Within PBE, NiFeS15 (space group P1) is found to have a net magnetization of 0.12 μ_B/atom. Within r²SCAN+U, Li2BaMnV2O8 (space group P-3) (remark: the magnetic order is undecided) is found to have a net magnetization of 0.00 μ_B/atom. Within r2SCAN, hexagonal MnCo6Sb (space group No. 187) is found to have a net magnetization of 1.66 μ_B/atom. Within r²SCAN+rVV10, CsTl2BiBr6 (space group P21/c) is found to have a net magnetization of 0.00 μ_B/atom. trigonal CuAsCl (space group No. 164) was studied in r²SCAN+rVV10, where its net magnetization equals 0.00 μ_B/atom. Th2Pa2U (space group C2/m) was studied in PBE, where its net magnetization equals 0.00 μ_B/atom. Within HSE06, cubic Rb2LiInF6 (space group No. 225) is found to have a net magnetization of 0.00 μ_B/atom. Within r2SCAN, Yb2GeS4 (space group P21/m) is found to have a net magnetization of 0.00 μ_B/atom. monoclinic Ba2UO2(PO4)2 (space group No. 12) was studied in PBE, where its net magnetization equals 0.00 μ_B/atom. monoclinic LiBiO2 (space group No. 15) was studied in r²SCAN+rVV10, where its net magnetization equals 0.00 μ_B/atom. Within r2SCAN, tetragonal SrMoTeO6 (space group No. 113) is found to have a net magnetization of 0.00 μ_B/atom. Within PBE, rhombohedral W5AlC6 (space group No. 166) is found to have a net magnetization of 0.00 μ_B/atom. monoclinic UTiO5 (space group No. 15) was studied in r2SCAN, where its net magnetization equals 0.00 μ_B/atom. tetragonal Ti2V3C3N2 (space group No. 139) was studied in r2SCAN, where its net magnetization equals 0.00 μ_B/atom. Within r2SCAN, tetragonal BaNd2MnS5 (space group No. 140) (remark: 4f moments left out) is found to have a net magnetization of 0.00 μ_B/atom. Within r2SCAN, tetragonal Sr5Ni2Sn (space group No. 140) is found to have a net magnetization of 0.00 μ_B/atom.